Calculated properties

5-atom Nb cluster on α-cristobalite SiO2(101) with 4.9 F per 100 Å²
functional: r²SCAN+rVV10
remark: this method missed its lab check; reactions weren't searched for, so a lower one may exist
energy of a form that breaks surface bonds, relative to the lowest intact form: -1.06 eV

Co_3 cluster on TiN(111) with a full O termination in N lattice positions, H on every third O
functional: r²SCAN+rVV10
remark: an idealized termination; this method missed its lab check; reactions weren't searched for, so a lower one may exist
energy of a form that breaks surface bonds, relative to the lowest intact form: -2.53 eV